Formula & System & Functional & Result \\
\hline
CH2C(O)CHC(CH)O adsorbed on Co(0001) & - & rev-vdW-DF2 & shortest interfacial C–Co bond, adsorbate C to surface Co 1.91 Å; shortest interfacial O–Co bond, adsorbate O to surface Co 1.97 Å; max. C-C bond length (adsorbate) 1.47 Å; length of the C–O bond in the adsorbed state 1.35 Å \\
CCHCHCHC adsorbed on the Al/Co termination of CoAl(110) & - & rev-vdW-DF2 & shortest interfacial C–Co bond, adsorbate C to surface Co 1.86 Å; shortest interfacial C–Al bond, adsorbate C to surface Al 2.36 Å; length of the C–C bond in the adsorbed state 1.40 Å; d_max(C-H) within the adsorbate 1.10 Å \\
CH2CHCHC on the Si-terminated (111) surface of CoSi2 & - & rev-vdW-DF2 & shortest interfacial C–Co bond, adsorbate C to surface Co 1.83 Å; shortest interfacial C–Si bond, adsorbate C to surface Si 1.85 Å; max. C-C bond length (adsorbate) 1.47 Å; d_max(C-H) within the adsorbate 1.10 Å \\
CO adsorbed on Co/Si-terminated CoSi(100) precovered with 3.8 CO per nm² & slab area 1.56 × 10⁻¹⁴ cm² per cell & rev-vdW-DF2 & shortest interfacial C–Co bond, adsorbate C to surface Co 1.75 Å; length of the C–O bond in the adsorbed state 1.16 Å \\